{"compound": "β-trisilicon tetranitride(0001) surface", "space_group": "P63/m", "system": "4.4 Å film", "method": "HSE06@PBE", "CBM depth below vacuum [eV]": 4.1, "measured": "Si3N4 (amorphous): electron affinity 2.1 eV"}
{"compound": "Fe2NiO3", "space_group": "I4/mmm", "system": "(001) surface, 6.5 Å film", "method": "PET-OMat-S (machine-learned potential)", "surface energy [J/m2]": 0.6}
{"compound": "alpha-zirconium", "space_group": "P63/mmc", "method": "PBEsol+SOC", "DOS near EF (about ±0.2 eV) [states/eV per atom]": 1.008, "average Fermi velocity [10⁵ m/s]": 3.363}
{"compound": "ordered Sb2S1.5Se0.5Te", "space_group": "Pm", "system": "2D sheet, 1 layer", "method": "r²SCAN+D4", "remark": "doubtful: it includes the strain energy of another functional's geometry", "ΔHf [eV atom⁻¹]": -0.2}